Calculated properties

first transition state for Al-N bond cleavage by HF with H3O⁺ in the AlN cluster model AlF2(H2O)-NHAl(OH)2(H2O) in water, 3 further explicit waters, etchant at 1 mol/L, its parts already together, a path on which the metal first binds the new group; at this point: Al-F forms and H transfer by B3LYP-D4/C-PCM -> length of the Al–N bond to the leaving group 1.897 Å, abs(ν_imag) 119 cm⁻¹, d(Al–F) of the forming bond 2.586 Å, angle between the forming bond and the leaving-group bond 77 degrees